Calculated properties

Hf0.5Zr0.5O2, polar orthorhombic phase (Pca21), in-plane lattice fixed to the polar phase's (001) plane at -2% biaxial strain, most stable orientation of this phase, one Hf16Zr16O64 special quasirandom structure by r2SCAN+rVV10 → mean Bader charge of Hf 2.73 e, mean Bader charge of Zr 2.69 e, mean Bader charge of O -1.35 e
monoclinic HfO2 (P21/c), epitaxially strained to the (011) plane of the polar phase at +2% biaxial strain, in its own lowest-energy orientation by r2SCAN+rVV10 → mean Bader charge of Hf 2.72 e, mean Bader charge of O -1.36 e